{"formula": "amorphous hydrogenated carbon (a-C:H) containing 36 at.% hydrogen (C96H54 model)", "case": "reaction C=C + NH3 → C(NH2)-CH of one molecule with one C=C bond, at one 1.32 Å bond picked as typical, with the attacked C bonded to 3 C, and the double bond's other C to 3 C at angles of 116° and 126° to the bond, before the molecule comes", "xc": "r²SCAN+rVV10", "remark": "the glass is a bond-switching model", "QTAIM charge of the attacked C center [e]": 0.12, "Bader atomic charge of the other C in the double bond [e]": -0.22}